Calculated properties

RPBE on r²SCAN geometries predicts that Sn_Ta in tantalum nitride TaN (P-6m2) (remark: not checked against measurements) has a solution energy (against bulk Sn and bulk Ta) of 4.96 eV.
DFT-r2SCAN gives Sc_Si in nickel silicide Ni3Si (Pm-3m) (Δμ_i ≤ 0 and vacancy E_f ≥ 0 as the only bounds on the rich limits, no limits from other compounds) (remark: not checked against measurements) a solution energy (Ni-rich, Sc from bulk Sc) of -1.07 eV and a solution energy (Si-rich, Sc from bulk Sc) of 0.67 eV.
DFT-r2SCAN predicts that an added rhodium atom in sp²-hybridized amorphous BN (q = +1 e, Fermi level in mid-gap, arithmetic mean over the global-minimum sites of the cells) (remark: not checked against measurements; the glass is a bond-switching model; the guest binds to a flaw of the glass in some cells; the glass settled further in some cells) has a solution energy (against bulk Rh) of 1.73 eV and a solution energy (against a free Rh atom) of -3.68 eV.
optB86b-vdW on r²SCAN geometries gives Zn_W in W (Pm-3n) (lowest-energy inequivalent site) (remark: not checked against measurements) a solution energy (against bulk Zn) of 1.02 eV.
PBEsol on r²SCAN geometries predicts that Rh_Al in RuAl intermetallic (Pm-3m) (Δμ_i ≤ 0 and vacancy E_f ≥ 0 as the only bounds on the rich limits, no limits from other compounds) (remark: not checked against measurements) has a solution energy (Ru-rich, Rh from bulk Rh) of 0.94 eV and a solution energy (Al-rich, Rh from bulk Rh) of 2.20 eV.
RPBE on r²SCAN geometries predicts that Ga on Mo's site in MoN (Pnma) (remark: not checked against measurements; the perfect host can distort, which makes this less sure) has a solution energy (against bulk Ga and bulk Mo) of 1.96 eV.
optB86b-vdW on r²SCAN geometries predicts that Cd_Si in nickel silicide Ni2Si (Pnma) (Δμ_i ≤ 0 and vacancy E_f ≥ 0 as the only bounds on the rich limits, no limits from other compounds) (remark: not checked against measurements) has a solution energy (Ni-rich, Cd from bulk Cd) of 0.42 eV and a solution energy (Si-rich, Cd from bulk Cd) of 2.03 eV.
optB86b-vdW on r²SCAN geometries predicts that Sc_W in tungsten carbide WC (P-6m2) (remark: not checked against measurements; may not be converged with the cell's size) has a solution energy (against bulk Sc and bulk W) of 1.58 eV.
PBEsol on r²SCAN geometries predicts that Pd on Si's site in TaSi2 (P6222) (rich limits set by the pure elements or spontaneous vacancies, ignoring other compounds) (remark: not checked against measurements) has a solution energy (Ta-rich, Pd from bulk Pd) of -0.11 eV and a solution energy (Si-rich, Pd from bulk Pd) of 0.76 eV.
HSE06 on r²SCAN geometries gives an Zn atom inserted into amorphous Na2Si2O5 (q = +2 e, Fermi level in mid-gap, arithmetic mean over the global-minimum sites of the cells) (remark: not checked against measurements; a learned potential made the glass) a solution energy (against a free Zn atom) of -1.58 eV.
DFT-r2SCAN predicts that an extra Ru atom in amorphous GeO2 (charge 0, mean over cells' lowest sites) (remark: not checked against measurements; a learned potential made the glass) has a solution energy (against bulk Ru) of 2.53 eV and a solution energy (against a free Ru atom) of -3.75 eV.
DFT-r2SCAN predicts that Y on Al's site in RhAl (Pm-3m) (rich limits set by the pure elements or spontaneous vacancies, ignoring other compounds) (remark: not checked against measurements) has a solution energy (Rh-rich, Y from bulk Y) of -0.45 eV and a solution energy (Al-rich, Y from bulk Y) of 1.33 eV.